Computed values

Task: estimate the GGA-PBE result for GaAlN<sub>2</sub> [F-43m].
Answer: ΔE relative to the P-4m2 configuration 3.984 meV atom⁻¹

Q: What does GGA-PBEsol give for Ba2ScSbO6 [P4/mmm]?
A: The lowest Γ-point phonon frequency excluding acoustic modes (imaginary reported as negative) is 92.71 cm⁻¹.

Task: estimate the B3LYP result for Ba3ZrTi2O9 [Pmm2].
Answer: theoretical E<sub>g</sub>^dir 4.317 eV

Task: estimate the r²SCAN result for TaNb<sub>5</sub>Mo<sub>6</sub>Al<sub>4</sub> [C2] ((001) in-plane biaxial strain of -1.2%).
Answer: unit-cell parameter a 7.060 Å, unit cell dimension b 7.076 Å, unit cell dimension c 10.22 Å, calculated density 8.643 g/cc, mean distance to the closest neighbouring atom 2.575 Å and minimum first-shell distance around Ta 2.570 Å

Q: What does GGA-PBE give for a 2D sheet of CuAlAsI (strained +4.8% along both in-plane axes)?
A: The mean distance to the closest neighbouring atom is 2.515 Å, the vertical height h between the lowest and highest atoms is 3.882 Å, the minimum first-shell distance around As is 2.316 Å and the maximum distance from As to its first-shell neighbors is 2.503 Å.

Task: estimate the GGA-PBE result for WGe<sub>2</sub> [I4/mmm].
Answer: formation energy per atom 0.11 eV atom⁻¹

Task: estimate the MACE-MPA-0 (machine-learned potential) result for Co<sub>2</sub>IrNiAs<sub>2</sub> [P-62m] ((0001) in-plane biaxial strain of -1%).
Answer: cell volume per atom 13.2 Å^3/atom

Task: estimate the GGA-PBEsol result for Ba<sub>2</sub>TiPbO<sub>6</sub> [P4/mmm] (4 GPa).
Answer: unit-cell parameter a 4.113 Å, unit cell dimension c 8.175 Å, calculated density 7.515 g/cc and mean distance to the closest neighbouring atom 2.164 Å